With LAK on r²SCAN geometries, we obtain for an O atom (bonded to 2 In and 2 Zn; 3.09 Å from the defect) at an O vacancy (charge 0; the missing O was bonded to 2 In and 1 Ga; nearest metals Ga at 1.5 Å, In at 1.8 Å, In at 2.4 Å, Zn at 3.2 Å and Zn at 3.2 Å) in amorphous InGaZnO4 generated with a cooling rate of 3 K/ps (remark: such values missed their lab check; a learned potential made the glass) a quadrupole coupling C_Q of ¹⁷O of 2.32 MHz.

With HSE06 on r²SCAN geometries, we obtain for an O atom (bonded to 1 Ga and 2 Zn; 1.90 Å from the defect) at interstitial H (charge +1; as a hydroxyl; nearest metals Zn at 2.5 Å, Zn at 2.5 Å, Zn at 2.6 Å, Zn at 2.7 Å and Ga at 3.2 Å) in amorphous In-Ga-Zn-O (In:Ga:Zn = 1:1:4) (remark: such values missed their lab check; a learned potential made the glass) a quadrupole coupling C_Q of ¹⁷O of 2.95 MHz.